Q: What does PBEsol ΔSCF on r²SCAN+rVV10 geometries give for an O atom (bonded to H and C, and to Hf of the surface; donating an H bond to O) of intact adsorbed MeOH on clean amorphous HfO2 (coverage = 0.84/nm2) (remark: its lab check passed, but had no case like this; one small patch, and a learned potential made the glass; at best metastable, as a reacted form is lower)?
A: The O 1s BE (vs. E_vac of the adsorbate-free surface, one-point calibration to experiment) is 538.90 eV and the O 1s binding energy shift relative to the substrate peak is 3.13 eV.

Q: What does PBEsol ΔSCF on r²SCAN+rVV10 geometries give for a surface O atom (bonded to H and Si, and to In of the adsorbate; donating an H bond to O; 0.1 Å below the adsorbate-free surface's top heavy atom) beside intact adsorbed InBr3 on (101) face of alpha-cristobalite SiO2 carrying 4.9 hydroxyls per square nanometre as single silanols (coverage = 0.61/nm2) (remark: its lab check passed, but had no case like this)?
A: The O 1s BE (vs. E_vac of the adsorbate-free surface, one-point calibration to experiment) is 539.16 eV and the O 1s binding energy shift relative to the substrate peak is 1.22 eV.